Crystal & Symmetry & Case & Theory & Remark & Result \\
\hline
Ag2RhSc & I4/mmm, #139 & - & LDA & - & DOS near E_F (about ±0.2 eV) 0.355 states/eV per atom; Fermi-surface average of v_F 4.812 10⁵ m/s \\
Ti2CdC & P63/mmc & - & SG4 & - & DOS near E_F (about ±0.2 eV) 0.628 states/eV per atom \\
HfInZn & P4/nmm, #129 & - & HSE06 & - & DOS near E_F (about ±0.2 eV) 0.392 states/eV per atom \\
ScPt2Si2 & I4/mmm & on the lattice of ScNi2Si2 & vdW-DF-C09 & - & DOS near E_F (about ±0.2 eV) 0.384 states/eV per atom \\
Al6CuGaLa2 & P4mm, #99 & - & WC & doubtful & DOS near E_F (about ±0.2 eV) 0.382 states/eV per atom \\
C3Hf4N & Pm-3m, #221 & - & rev-vdW-DF2 & - & DOS near E_F (about ±0.2 eV) 0.176 states/eV per atom \\
L12 Al3Ta & - & - & LAK & - & DOS near E_F (about ±0.2 eV) 0.493 states/eV per atom; Fermi-surface average of v_F 6.473 10⁵ m/s \\
NbNi2 & Immm, #71 & - & WC & - & DOS near E_F (about ±0.2 eV) 0.737 states/eV per atom; Fermi-surface average of v_F 3.589 10⁵ m/s \\
Ag2SnZn & I-4m2, #119 & - & SOGGA11 & - & DOS near E_F (about ±0.2 eV) 0.359 states/eV per atom; Fermi-surface average of v_F 9.998 10⁵ m/s \\
HgNa2Te2 & P2_1/m, #11 & - & HSE06 & - & DOS near E_F (about ±0.2 eV) 0.186 states/eV per atom \\
HfSbTi & I4/mmm, #139 & - & rev-vdW-DF2 & - & DOS near E_F (about ±0.2 eV) 1.000 states/eV per atom \\
Cr2MnTa & F-43m, #216 & - & AM05 & - & DOS near E_F (about ±0.2 eV) 0.699 states/eV per atom; Fermi-surface average of v_F 2.377 10⁵ m/s \\
HgPb2SSe2 & P3m1, #156 & using the Cd2HgSSe2 cell parameters & PBEsol & doubtful: a control may not isolate what it is meant to, or may not be quite as described & DOS near E_F (about ±0.2 eV) 0.263 states/eV per atom \\
Ba2GaHg3 & Pmm2, #25 & - & HSE06 & doubtful & DOS near E_F (about ±0.2 eV) 0.454 states/eV per atom \\
N4Nb3Zr3 & R32, #155 & - & PBEsol & - & DOS near E_F (about ±0.2 eV) 0.518 states/eV per atom; G_H 122.2 GPa; VRH-averaged elastic modulus E 315.4 GPa; elastic constant C11 429.8 GPa; elastic constant C12 131.4 GPa; elastic constant C13 185.3 GPa \\
Mg2Ti3 & R-3m, #166 & - & r2SCAN & - & DOS near E_F (about ±0.2 eV) 1.042 states/eV per atom; spin polarization near E_F -3.60 %; largest on-site spin moment 1.070 μ_B \\
N4Nb2TaZr & Pmm2, #25 & - & r2SCAN & - & DOS near E_F (about ±0.2 eV) 0.347 states/eV per atom \\
Sc2Te & P63mc & - & HSE06 & - & DOS near E_F (about ±0.2 eV) 1.016 states/eV per atom \\
CuGaLaNi & R3m, #160 & - & r2SCAN+rVV10 & - & DOS near E_F (about ±0.2 eV) 0.673 states/eV per atom; Fermi-surface average of v_F 4.022 10⁵ m/s \\
AgCd3 & Cmmm, #65 & - & r2SCAN+SOC & - & DOS near E_F (about ±0.2 eV) 0.291 states/eV per atom; Fermi-surface average of v_F 11.43 10⁵ m/s \\
In2ZnZr3 & P4/mmm, #123 & - & r2SCAN+SOC & - & DOS near E_F (about ±0.2 eV) 0.637 states/eV per atom \\
L12 Pd3Pt & - & biaxial ε_∥ = -3%, (001) plane & PBEsol & - & DOS near E_F (about ±0.2 eV) 1.798 states/eV per atom; elastic strain energy 19.12 meV/atom; average in-plane stress (σ_xx + σ_yy)/2 (tensile > 0) -7.468 GPa \\
CoIrSi4 & R-3m, #166 & - & WC & - & DOS near E_F (about ±0.2 eV) 0.341 states/eV per atom \\
Ca2Pd3Si & R-3m, #166 & - & optPBE-vdW & - & DOS near E_F (about ±0.2 eV) 0.317 states/eV per atom \\
AuPd2 & Immm & - & LAK & - & DOS near E_F (about ±0.2 eV) 1.332 states/eV per atom; Fermi-surface average of v_F 2.757 10⁵ m/s \\
AgCoIrNi & Pmm2, #25 & ε_[010] = -1%, uniaxial & r2SCAN & - & DOS near E_F (about ±0.2 eV) 0.893 states/eV per atom; Fermi-surface average of v_F 2.690 10⁵ m/s; spin polarization near E_F -53.56 %; largest on-site spin moment 2.147 μ_B; elastic strain energy 0.999 meV/atom; σ (uniaxial, tension positive) -2.588 GPa \\
AlGeSb & P-3m1 & - & HSE12s+SOC & - & DOS near E_F (about ±0.2 eV) 0.033 states/eV per atom \\
CaGe2Zn2 & C2/m, #12 & - & rVV10 & - & DOS near E_F (about ±0.2 eV) 0.176 states/eV per atom \\
AlIn2Zr & I-4m2, #119 & - & r2SCAN-L & - & DOS near E_F (about ±0.2 eV) 0.368 states/eV per atom; Fermi-surface average of v_F 6.016 10⁵ m/s \\
AgMo6Ni & Pm-3, #200 & - & rev-vdW-DF2 & doubtful & DOS near E_F (about ±0.2 eV) 0.958 states/eV per atom \\
Al4Ir5Li & P4/mmm, #123 & - & HSE06 & - & DOS near E_F (about ±0.2 eV) 0.149 states/eV per atom \\
In2BNP2 & Cm & -1.5% uniaxial strain along [001] & optPBE-vdW & - & DOS near E_F (about ±0.2 eV) 0.038 states/eV per atom; elastic strain energy 1.323 meV/atom; σ (uniaxial, tension positive) -1.585 GPa \\